Calculated properties

formula; symmetry; case; functional; remark; result
hexagonal PdMg3; P63/mmc, #194; (11-20) surface plane, 4.6 Å film; HSE06; doubtful: it includes the strain energy of another functional's geometry; surface energy 0.8 J/m²
tetragonal AuBa2O4; I4/mmm, #139; -; HSE06; doubtful: it includes the strain energy of another functional's geometry; formation energy -1.6 eV per atom
tetragonal Ga5Co2Hf; I4/mmm, #139; -; PBEsol; without LO-TO splitting; highest zone-center phonon 291 cm⁻¹
monoclinic PbCdK2O4; P2/m, #10; neutral vacancy on the potassium sublattice (V_{K}) (site 2 of 2), 32-atom cell, from the pure elements; MS0; doubtful: it includes the strain energy of another functional's geometry; formation energy 3.1 eV
NbAsO5; P4/n; (100) surface, 6.6 Å film; HSE12+SOC; -; theoretical band gap 5.0 eV
triclinic Ge6STe5; P1, #1; neutral interstitial lithium (Li_{i}), 24-atom cell; HSE06; -; "theoretical widest gap near the Fermi level 0.353 eV; theoretical gap between filled and empty levels 0.000 eV"
monoclinic Al2Sr3Ge4; C2/m, #12; (110) surface plane, 3.9 Å film; HSE06; -; theoretical smallest direct gap 0.582 eV
monoclinic AlGa4InP4Sb2; Cm, #8; -; PBEsol; -; energy of mixing from In5AlP4Sb2 and Ga5AlP4Sb2 in the Cm structure 7.821 meV/atom
monoclinic Sc2LuMg3N3O3; C2/m, #12; -; HSE06; -; "shear modulus (Hill average) 140.7 GPa; Young's modulus (Hill average) 335.5 GPa; energy of mixing from MgScNO and MgLuNO in the P4/mmm structure 9.988 meV/atom; Poisson's ratio (Hill average) 0.193; longitudinal speed of sound in a polycrystal 8.282 km/s; transverse speed of sound in a polycrystal 5.111 km/s"
cubic Ni2B; Fm-3m, #225; neutral vacancy on the boron sublattice (V_{B}), 24-atom cell; PBEsol; -; density of states within about 0.4 eV of the Fermi level 0.578 states/eV per atom
triclinic NbCuO3; P-1, #2; (010) surface plane, 9.0 Å film; HSE06; doubtful: it includes the strain energy of another functional's geometry; surface energy 0.6 J/m²
monoclinic Sn3Zr2S3Se7; Cm, #8; freestanding sheet, 1 layer; HSE06+D3(BJ); -; theoretical band gap 0.7 eV
trigonal In3Pt2; P-3m1, #164; germanium-on-platinum substitution (Ge_{Pt}), 1 in 12; r2SCAN; -; density of states within about 0.4 eV of the Fermi level 0.275 states/eV per atom
Ir4Ag2Rh; Cmcm; -; HSE06; doubtful: it includes the strain energy of another functional's geometry; formation energy 0.3 eV per atom
rhombohedral Zn2Cd3MgO6; R3, #146; neutral vacancy on the cadmium sublattice (V_{Cd}), 24-atom cell; HSE06; -; "theoretical widest gap near the Fermi level 0.801 eV; theoretical gap between filled and empty levels 0.181 eV; net spin moment of the cell 2 μB; largest spin moment on one atom 0.679 μB"
tetragonal ordered LaGa0.8Al0.2; P4/mmm, #123; -; HSE06; doubtful: it includes the strain energy of another functional's geometry; formation energy -0.6 eV per atom